hydroxylated wurtzite ZnO(0001), with 5.6 bridging OH per nm², surface Zn atom (bonded to 4 O; 1.3 Å below the adsorbate-free surface's top heavy atom; one of 2 alike) beside intact adsorbed H2O2, coverage 0.92 per nm² by HSE06 ΔSCF on r²SCAN+rVV10 geometries (remark: the slab has an unscreened polarization field; the slab's own field lowers the top's lines by roughly 0.2 eV against the substrate's; at best metastable, as a reacted form is lower; a bond of the surface opens) -> core-level Zn 2p3/2 binding-energy shift (relative to the substrate's own line) 0.70 eV